DFT results

Cs8HfMo6O24 in C2/m / r²SCAN / surface oxygen vacancy formation energy 4.83 eV
orthorhombic Bi2Ca2O7 in Imma, element: O, face: (0 1 0) / r²SCAN / surface oxygen vacancy formation energy -0.77 eV
tetragonal NiO4Zn2 in P4_122, element: O / r²SCAN / surface oxygen vacancy formation energy 0.43 eV
trigonal MoNi2O6 in P-31m / r²SCAN+U / surface oxygen vacancy formation energy 0.05 eV